{"formula": "polar o-Hf0.5Zr0.5O2 with 6.25% of the cations replaced by Cd and 3.12% of the O sites left vacant as compensation", "case": "stress-free, one quasi-random Hf15Zr15Cd2O62 cell, uniform polarization reversal through the tetragonal structure", "xc": "DFT (LDA)", "remark": "not checked against measurements", "ferroelectric switching barrier [meV per formula unit]": 40.9, "ΔE between final and initial polarization states, E_final − E_initial, with dopants kept on their original sites [meV per formula unit]": 27.9, "spontaneous polarization P_s (half the switched charge along c) [μC cm⁻²]": 47.8}
{"formula": "HfO2", "sg": "Pca21, orthorhombic", "case": "oxygen vacancy defect, on the O site with 4 Hf neighbours at a mean 2.18 Å, net spin 0 μB at charge 0 and 1 μB at charge -1", "xc": "r²SCAN + one-dimensional multiphonon theory with HSE06 coupling", "remark": "from an extrapolated curve; such values missed their lab check badly, and real capture can be far faster", "electron capture cross-section σ_n at room temperature via direct multiphonon emission, defect charge q = 0 before capture [cm²]": 4.4e-15}
{"formula": "S-atom loss on electron ionization of gaseous CrS2 (products: CrS⁺ + S + 2 e⁻)", "xc": "B2GP-PLYP-D3(BJ)//ωB97X-D3(BJ)", "remark": "not checked against measurements; an electronic state is unsure", "thermodynamic energy threshold E_thr at 0 K [eV]": 10.31}
{"formula": "clean (100) facet of the cubic polymorph of TaN (distorted structure)", "case": "O atom (in OH; bonded to H, and to Ta of the surface) of reacted H2O (split into OH (on Ta) and H (on N)), coverage 0.65 per nm²", "xc": "PBEsol ΔSCF on r²SCAN+rVV10 geometries", "remark": "its lab check passed, but had no case like this; the thin slab distorts; the surface is metastable, as it has a lower form; the slab is probably too thin, so it may be 0.4 eV off; other products may be lower", "oxygen 1s electron binding energy below the Fermi level after calibration against a single experimental peak [eV]": 531.50}
{"formula": "gaseous Si(SiH3)⁺", "case": "singlet, cation of: (silyl)silicon", "xc": "ωB97X-D3(BJ)", "Si–Si interatomic distance [Å]": 2.390}
{"formula": "4H-SiC", "sg": "P63mc", "case": "F on C's site next to a vacancy of C, 4H polytype, charge +2, spin 1/2, on the quasi-cubic site of C and the quasi-cubic site of C, about C1 symmetry, nucleus: Si with 3 C at 1.86 to 1.91 Å and 1 Si at 2.60 Å, 3.2 Å from the atom with the most spin", "xc": "DD-PBE0 on HSE06 geometries", "site spin magnetisation (Voronoi-cell integration) [electrons]": 0.184}
{"formula": "gaseous TaF(OH)", "case": "name: fluoro(hydroxo)tantalum", "xc": "ωB97M-V//ωB97X-D3(BJ)", "remark": "a ground state's spin is unsure", "Ta 5d contribution to the orbital from which the electron is removed in vertical ionisation [%]": 97, "RMS radius of the vertically ionized orbital [Å]": 1.3}
{"formula": "CH2CHCO* + O* → CH2CCO* + OH* step on the (111) surface of Rh", "xc": "rev-vdW-DF2", "remark": "this method missed its lab check", "ΔE‡ from the separately adsorbed reactants [eV]": 1.66}
{"formula": "cubic BAs", "case": "interstitial silicon atom, charge +2, no free-carrier scattering, 1e20 defects/cm³", "xc": "HSE06 (partly with r²SCAN force constants) + T-matrix and Boltzmann transport", "remark": "the same calculation in r2SCAN missed its lab check on dopants that give free carriers; from a small supercell, whose images affect the defect strongly", "mean inverse phonon lifetime at 1.5 THz from defect-induced force-constant changes alone [ns⁻¹]": 0.20, "mean inverse phonon lifetime at 2 THz from defect-induced force-constant changes alone [ns⁻¹]": 0.68, "mean inverse phonon lifetime at 3 THz from defect-induced force-constant changes alone [ns⁻¹]": 4.9, "mean inverse phonon lifetime at 4 THz from defect-induced force-constant changes alone [ns⁻¹]": 38, "mean inverse phonon lifetime at 6 THz from defect-induced force-constant changes alone [ns⁻¹]": 120, "mean inverse phonon lifetime at 8 THz from defect-induced force-constant changes alone [ns⁻¹]": 100}
{"formula": "gaseous MoCl3Br2", "case": "name: dibromotrichloromolybdenum", "xc": "ωB97M-V//ωB97X-D3(BJ)", "remark": "not checked against measurements; unsure, as CCSD(T) disagrees", "ionisation energy (vertical) [eV]": 9.38}
{"formula": "reaction RuCp2* → Ru(cyclo[CCHCHCHCH])(Cp)* + H* on Al-terminated RuAl(100) precovered with 22.3 Ru per nm²", "case": "1.61 nm² cell", "xc": "r²SCAN+rVV10//rev-vdW-DF2", "remark": "the same calculation in rev-vdW-DF2 missed its lab check on clean surfaces' barriers; the barrier may be far too high, as the path may not begin at the reactant's lowest pose; the program warned about an electronic state; the search may have missed a lower arrangement of the layer", "transition-state energy referenced to the vapour-phase reactant [eV]": -4.44}
{"formula": "gas-phase dissociative ionization e⁻ + Rh(hfac)(CO)2 → Rh(hfac)(CO) + CO⁺ + 2 e⁻", "case": "hfac: hexafluoroacetylacetonato", "xc": "r²SCAN-D4//ωB97X-D3(BJ)", "remark": "not checked against measurements", "thermodynamic energy threshold E_thr at 0 K [eV]": 16.33}
{"formula": "La-doped wurtzite AlN with La on 8.33% of cation sites", "case": "(0001) film at +3% biaxial strain, one quasi-random Al44La4N48 cell", "xc": "r²SCAN+rVV10", "remark": "not checked against measurements", "unit-cell edge length a [Å]": 3.275, "unit-cell parameter c [Å]": 4.971}
{"formula": "YSi", "sg": "Cmcm", "xc": "r²SCAN + defect scattering theory", "remark": "not checked against measurements; this defect holds the excess only below a site fraction of about 2e-10 at 400 °C", "residual resistivity per at.% excess Si in the dilute limit, with Y vacancies as the compensating defect [micro-ohm cm]": 114}
{"formula": "AlMe2Cl adsorbed on bare β-Mo2N(001)", "case": "coverage 0.69 per nm², intact", "xc": "r²SCAN+rVV10", "remark": "this method missed its lab check; the surface is metastable, as it has a lower form", "adsorption energy relative to half a free dimethylaluminum chloride molecule, [AlMe2Cl]2 [eV]": -2.05}
{"formula": "Si–C bond scission in Si(CH3)3-CH3, a molecular model of low-k organosilicate glass, via acidic hydrolysis with H3O⁺ in water", "case": "3 further explicit waters, etchant at 1 mol/L, dissociative path", "xc": "ωB97M-V/SMD//B3LYP-D4", "remark": "this method missed its lab check; the change with temperature is unreliable; probably too high, as the hydronium must stay beside the bond", "activation free energy at 80 °C (largest rise from the reactants or any earlier minimum) [kJ/mol]": 165.2, "base-10 logarithm of the per-bond Eyring rate in s⁻¹ at 80 °C and an etchant concentration of 1 mol L⁻¹": -11.6, "activation free energy at 160 °C (largest rise from the reactants or any earlier minimum) [kJ/mol]": 178.7, "base-10 logarithm of the per-bond Eyring rate in s⁻¹ at 160 °C and an etchant concentration of 1 mol L⁻¹": -8.6}
{"formula": "vacuum-separated ZrO2 (111) slab containing 5 cation planes and constructed from the non-centrosymmetric orthorhombic structure (space group Pca2_1)", "case": "polar axis c, with 4 H2O taken up on each face per 46 Å² cell", "xc": "r²SCAN+rVV10", "remark": "not checked against measurements", "⟨M–O⟩ bond length of 3-coordinated O at the negative polar (P⁻) termination [Å]": 2.11, "mean Bader charge on O atoms coordinated to 3 cations on the negatively poled surface [e]": -1.32, "⟨M–O⟩ bond length of 4-coordinated O at the negative polar (P⁻) termination [Å]": 2.19, "mean Bader charge on O atoms coordinated to 4 cations on the negatively poled surface [e]": -1.35, "mean metal–OH distance for OH bonded to 1 metal atom at the negative polar face [Å]": 2.10, "mean Bader charge on OH bonded to 1 cation at the negative polar face [e]": -0.68}
{"formula": "the gas-phase abstraction ScBr3 + SiH3 → ScBr2 + SiH3Br", "xc": "transition-state theory with Eckart tunneling on CCSD(T)//ωB97X-D3(BJ)", "remark": "not checked against measurements; in ωB97M-V at 300 °C it's limited by the products' separation, so only an upper bound; overstated, as the saddle lies below the reactants; its basis overbinds saddles with such heavy atoms, so the barrier is probably too low", "common logarithm of the high-pressure limiting rate coefficient in cm³ molecule⁻¹ s⁻¹ at 100 °C": -18.2, "common logarithm of the high-pressure limiting rate coefficient in cm³ molecule⁻¹ s⁻¹ at 200 °C": -16.4, "common logarithm of the high-pressure limiting rate coefficient in cm³ molecule⁻¹ s⁻¹ at 300 °C": -15.1, "common logarithm of the high-pressure limiting rate coefficient in cm³ molecule⁻¹ s⁻¹ at 400 °C": -14.3}
{"formula": "pristine Co(0001)", "case": "tetrakis(dimethylamido)hafnium adsorbed on a full inhibitor layer of aniline (bound by aniline → C6H6N* + ½ H2; 2.0 per nm²), 1.47 nm² cell", "xc": "optB88-vdW//r²SCAN+rVV10", "remark": "not checked against measurements; the inhibitors move aside, over an unknown barrier", "molecular E_ads, negative for exothermic adsorption [eV]": -1.29}
{"formula": "zinc blende BP", "case": "interstitial ruthenium atom", "xc": "DD-RSH-CAM", "remark": "a lower state may be missing; this method missed its lab check", "lowest stable defect charge state [e]": -1}
{"formula": "antipolar orthorhombic (Pbca) Hf0.5Zr0.5O2 with Gd on 3.12% of the cation sites and F on 1.56% of the anion sites", "case": "stress-free, one quasi-random Zr16Hf15GdO63F cell", "xc": "DFT (LDA)", "remark": "not checked against measurements", "shortest lattice parameter of the pseudocubic cell [Å]": 4.981, "intermediate pseudocubic lattice parameter [Å]": 5.032, "length of the longest pseudocubic cell edge [Å]": 5.203}
{"formula": "wurtzite AlN with Lu on 41.7% of the cation sites", "case": "stress-free, one quasi-random Al28Lu20N48 cell", "xc": "DFT-HSE06", "remark": "the same calculation in r2SCAN+rVV10 missed its lab check", "ε_∞,⊥": 4.90, "ε_∞,∥": 5.08}
{"formula": "amorphous 5:1:3 indium-gallium-zinc oxide", "case": "O atom (bonded to 1 In, 1 Ga and 2 Zn; to 1 Ga and 2 Zn without the defect; 2.77 Å from the defect) at interstitial H (charge -1; as H on metal; nearest metals In at 1.8 Å, Ga at 2.0 Å, Ga at 2.6 Å, Zn at 2.8 Å and In at 3.4 Å)", "xc": "DFT-r2SCAN", "remark": "not checked against measurements; a learned potential made the glass; usually not the lowest form at this charge; without the cell's charged background, about 0.2 eV higher per unit of positive charge; with the core hole its sign may differ", "initial-state O 1s core-level binding energy shift relative to the O average in the defect-free film [eV]": -0.23, "initial-state O 1s core-level binding energy shift relative to the same atom in the defect-free structure [eV]": 0.06}
{"formula": "gaseous Ga(tBu)2", "case": "name: bis(tert-butyl)gallium", "xc": "ωB97M-V//ωB97X-D3(BJ)", "remark": "not checked against measurements", "ionisation energy (vertical) [eV]": 6.42, "adiabatic IP [eV]": 5.55, "vertical electron affinity [eV]": 0.77, "adiabatic EA [eV]": 1.19, "VDE (anion) [eV]": 1.48}
{"formula": "fluorinated β-Ga2O3(010), with 11.6 F per nm²", "case": "ligand transfer F* + SiCl4 → Cl* + SiFCl3, which hands Cl to a top Ga atom (originally bonded to 3 F and 2 O), 1.37 nm² cell", "xc": "rev-vdW-DF2//r²SCAN+rVV10", "remark": "r2SCAN+rVV10 missed its lab check on barriers; includes a rearrangement after desorption; the surface is metastable, as it has a lower form", "overall barrier including desorption (largest rise from any state to a later one) [eV]": 0.38}
{"formula": "non-crystalline InGaZnO4 formed by cooling at 3 kelvin per picosecond", "case": "O atom (bonded to 1 In, 1 Ga and 1 Zn; 3.89 Å from the defect) at interstitial H (charge +1; as a hydroxyl; nearest metals Zn at 2.4 Å, Zn at 2.5 Å, In at 2.7 Å, Ga at 2.7 Å and Zn at 2.8 Å)", "xc": "LAK on r²SCAN geometries", "remark": "such values missed their lab check; a learned potential made the glass; includes a lasting rearrangement of the glass", "electric quadrupole coupling constant C_Q of the O-17 nucleus [MHz]": 4.69}
{"formula": "Ba5Ga5Pb", "sg": "P-6m2", "case": "r2SCAN structure", "xc": "DFT-r2SCAN", "average Fermi velocity [×10⁵ m/s]": 4.79}
{"formula": "gas-phase ion-pair formation e⁻ + GeCl(NMe2) → GeCl⁺ + NMe2⁻ + e⁻", "xc": "B2GP-PLYP-D3(BJ)//ωB97X-D3(BJ)", "remark": "not checked against measurements", "thermodynamic energy threshold E_thr at 0 K [eV]": 10.28}
{"formula": "12.5 cat.% La + 6.25 cat.% Ge co-doped tetragonal HfO2 (P42/nmc) with compensating O vacancies on 3.12% of O sites", "case": "stress-free, one quasi-random Hf26La4Ge2O62 cell", "xc": "DFT-r2SCAN", "remark": "not checked against measurements; the tetragonal cell is distorted, and is tetragonal only on average", "shortest lattice parameter of the pseudocubic cell [Å]": 5.146, "intermediate pseudocubic lattice parameter [Å]": 5.158, "length of the longest pseudocubic cell edge [Å]": 5.197}
{"formula": "Se vacancy filled by O2 in a freestanding 2H-MoSe2 monolayer", "xc": "rev-vdW-DF2", "favoured charge state q for E_F in the middle of the gap [e]": 0.00}
{"formula": "Co(acac)3 on α-Al2O3(0001) bearing 15.3 nm⁻² bridging OH", "case": "coverage 0.73 per nm², intact", "xc": "rev-vdW-DF2//r²SCAN+rVV10", "remark": "not checked against measurements", "adsorption energy, defined as E(adsorbate/surface) − E(surface) − E(free adsorbate) [eV]": -0.79}
{"formula": "amorphous 1:1:4 indium-gallium-zinc oxide", "case": "O atom (bonded to 3 In and 1 Zn; 3.19 Å from the defect) at an O vacancy holding one H (charge +1; as H on metal; the missing O was bonded to 1 In and 2 Zn; nearest metals Zn at 1.8 Å, In at 2.0 Å, Zn at 3.0 Å, Zn at 3.1 Å and Ga at 3.1 Å)", "xc": "DFT-r2SCAN", "remark": "not checked against measurements; a learned potential made the glass; without the cell's charged background, about 0.2 eV higher per unit of positive charge; with the core hole its sign may differ", "initial-state O 1s core-level binding energy shift relative to the O average in the defect-free film [eV]": 0.33, "initial-state O 1s core-level binding energy shift relative to the same atom in the defect-free structure [eV]": 0.26}